DFT results

formula & space group & functional & result \\
\hline
CsH5P2O6 & C2/c & r2SCAN & O 2p orbital occupancy per atom 5.0; centroid of the occupied O 2p PDOS (E$_{VBM}$ = 0) -2.28 eV \\
AgCdMnCl$_{6}$ & P$\bar{3}$1c & r2SCAN+U & Cl 3p orbital occupancy per atom 5.6; normalized first moment of the occupied Cl 3p projected density of states about E$_{F}$ -2.50 eV \\
Ag$_{5}$Te$_{4}$ & P$\bar{1}$ & r2SCAN & Ag 4d orbital occupancy per atom 9.9; normalized first moment of the occupied Ag 4d projected density of states about E$_{F}$ -4.50 eV; Te 5s orbital occupancy per atom 1.9; normalized first moment of the occupied Te 5s projected density of states about E$_{F}$ -11.45 eV; Te 5p orbital occupancy per atom 4.5; normalized first moment of the occupied Te 5p projected density of states about E$_{F}$ -3.03 eV \\
La2Zn2In & P4/mbm & r2SCAN & La 5d orbital occupancy per atom 2.5; normalized first moment of the occupied La 5d projected density of states about E$_{F}$ -1.49 eV; La 4f orbital occupancy per atom 0.1; normalized first moment of the occupied La 4f projected density of states about E$_{F}$ -1.00 eV; Zn 3d orbital occupancy per atom 9.9; normalized first moment of the occupied Zn 3d projected density of states about E$_{F}$ -7.26 eV \\